vdW-DF-cx gives GeSb2Se4 (No. 160) a ΔHf of -0.3 eV/atom.